According to DFT-HSE06, antimony replacing aluminum (Sb_Al) (site 1 of 3) in Al₅W (P6₃22) (1 in 30) has a ΔE_sub of 2.01 eV. At the DFT-PBEsol level, Au₃Cu₇ (100) (C2/m) (13.3 Å film) shows a surface formation energy of 1.57 J/m^2. At the vdW-DF-cx level, O₆Pb₂RuSr (P2₁/c) shows a net magnetic moment μ of 0.16 μB per atom. At the DFT-r2SCAN level, BaNi₂Si (101̄0) (R3̄m) (11.6 Å film) shows an electronic DOS in a window of about ±0.2 eV centered on the Fermi energy of 0.664 states/eV per atom. According to PBEsol+D3(BJ)+U, EuSi₂Zn₂ (Fmmm) has an electronic DOS in a window of about ±0.4 eV centered on the Fermi energy of 0.267 states/eV per atom, a spin polarization around the Fermi energy of 14.10 % and a maximum local spin moment of 6.706 μ_B. At the SevenNet-l3i5 (machine-learned potential) level, Zr2VCo3 (P63/mmc) shows a bulk modulus K of 164 GPa. According to r2SCAN+SOC, CuHfPd (110) (P4/mmm) (9.5 Å film) has an electronic DOS in a window of about ±0.2 eV centered on the Fermi energy of 0.499 states/eV per atom. According to DFT-HSE06, the (100) surface of Rb2TiF5 (Immm) (10.0 Å film) has a maximum local spin moment of 0.781 μ_B.